Mg4Cu4S5Se3 in R3m; PET-OMat-S (machine-learned potential); formation energy per atom -0.68 eV per atom
In2CO in P-6m2; PBE; formation energy per atom -0.07 eV per atom
silver lead oxide (Ag2PbO2) in C2/c; revPBE (remark: doubtful: it includes the strain energy of another functional's geometry); formation energy per atom -0.48 eV per atom
EuBaHfTiO6 in F-43m; MACE-MPA-0 (machine-learned potential); formation energy per atom -3.37 eV per atom
LuTiGe in P4/nmm; PBEsol; formation energy per atom -0.75 eV per atom
B2 CoFe; PBEsol; formation energy per atom -0.03 eV per atom
HfTiCN in R3m; PET-OMat-S (machine-learned potential); formation energy per atom -1.39 eV per atom
NbNiAl2 in I-4m2; PET-OMat-S (machine-learned potential); formation energy per atom -0.28 eV per atom
La2O3 in P6/mmm, started as P321; PBE (remark: doubtful: it includes the strain energy of another functional's geometry); formation energy per atom -3.17 eV per atom; vs experimental value: La2O3 (A-type hexagonal, P-3m1): formation enthalpy = -1790 kJ/mol (298 K)
strontium tin oxide (SrSn3O4) in Cm; r2SCAN+rVV10; formation energy per atom -1.69 eV per atom
lead hafnium tin oxide (Pb3Hf2SnO9) in P3m1; r2SCAN (remark: doubtful: it includes the strain energy of another functional's geometry); formation energy per atom -2.49 eV per atom
Pb2Si4C3Ge3 in P3m1; LDA; formation energy per atom 0.54 eV per atom
ordered Ge0.9Sn0.1 in R3m; PET-OMAD-S (machine-learned potential); formation energy per atom 0.03 eV per atom
SnGeSi4 in P3m1; PET-MAD-S 1.6 (machine-learned potential); formation energy per atom 0.09 eV per atom
wurtzite Si0.5Ge0.5 in P63mc; PBE; formation energy per atom 0.06 eV per atom
zirconium tin nitride (Zr3Sn3N8) in Imm2; PET-MAD-S 1.6 (machine-learned potential); formation energy per atom -0.83 eV per atom